Simulation summary

* amorphous InGaZnO4 generated with a cooling rate of 3 K/ps, In atom (bonded to 4 O; to 5 O without the defect; 3.23 Å from the defect) at an O vacancy (charge +2; the missing O was bonded to 1 In, 1 Ga and 1 Zn; nearest metals Zn at 2.3 Å, Zn at 2.8 Å, Ga at 3.0 Å, Ga at 3.0 Å and In at 3.2 Å): DFT-r2SCAN (remark: such values missed their lab check, which had only other elements; a learned potential made the glass) ¹¹⁵In quadrupolar coupling constant C_Q -329 MHz, asymmetry η_Q of the quadrupole coupling tensor 0.57